## HfWAu8 (Cmmm)
PBEsol results
lowest optical phonon frequency at Γ (imaginary shown as negative): 52.43 cm⁻¹

## Al3 Ir4 W1 (P4/mmm)
PBEsol results
elastic tensor component C33: 281.9 GPa
elastic tensor component C44: 173.9 GPa
polycrystalline Poisson's ratio ν (Hill average): 0.293
longitudinal sound speed in the polycrystalline material: 5.280 km s⁻¹
shear sound speed (polycrystalline): 2.859 km s⁻¹
Debye temperature from elastic constants: 397.1 K